Simulation summary

Formula; Case; Method; Remark; Result
solid W(C9H14Si)(CO)3 (C9H14Si has SMILES C[Si](C)(C)c1ccccc1); molecular crystal, space group P-1, Z = 2 in the primitive cell, hypothetical structure based on the Mo analogue; rev-vdW-DF2; "this method missed its lab check on differences between like compounds; this functional's sublimation energies depend on the pseudopotentials"; "E_sub (no ZPE or thermal corrections) 120.0 kJ/mol; enthalpy of sublimation at 298 K, estimated as the static sublimation energy minus 2RT 115.0 kJ/mol; energy required to separate the crystal into isolated molecules frozen at their crystal geometry 127.2 kJ/mol; single-molecule energy change on optimisation in vacuo from the solid-state geometry -7.3 kJ/mol"
solid Zr(C5H15N2Si)3Cl (C5H15N2Si has SMILES CN(C)[N-][Si](C)(C)C); molecular crystal, space group P21/c, 4 formula units per primitive cell; rev-vdW-DF2; "this method missed its lab check on differences between like compounds; this functional's sublimation energies depend on the pseudopotentials"; "E_sub (no ZPE or thermal corrections) 140.8 kJ/mol; enthalpy of sublimation at 298 K, estimated as the static sublimation energy minus 2RT 135.9 kJ/mol; energy required to separate the crystal into isolated molecules frozen at their crystal geometry 149.7 kJ/mol; single-molecule energy change on optimisation in vacuo from the solid-state geometry -8.8 kJ/mol"
solid C6H18Ge2S (SMILES [CH3][Ge]([CH3])([CH3])[S][Ge]([CH3])([CH3])[CH3]); molecular crystal, space group C2/c, Z = 2 in the primitive cell, hypothetical structure based on the Si analogue; PBE0-D4//rev-vdW-DF2; the same calculation in rev-vdW-DF2 missed its lab check on differences between like compounds; "E_sub (no ZPE or thermal corrections) 77.7 kJ/mol; ΔH_sub(298 K) 72.9 kJ/mol; D4 contribution to ΔE_sub (static) 83.2 kJ/mol"
solid Hf(C5Me5)(iPr-famd)Cl2; molecular crystal, space group P212121, 4 formula units per primitive cell, hypothetical packing copied from the Zr analogue, an ordered model of a disordered crystal; rev-vdW-DF2; "this method missed its lab check on differences between like compounds; this functional's sublimation energies depend on the pseudopotentials"; "E_sub (no ZPE or thermal corrections) 132.8 kJ/mol; enthalpy of sublimation at 298 K, estimated as the static sublimation energy minus 2RT 127.9 kJ/mol; energy required to separate the crystal into isolated molecules frozen at their crystal geometry 138.1 kJ/mol; single-molecule energy change on optimisation in vacuo from the solid-state geometry -5.3 kJ/mol"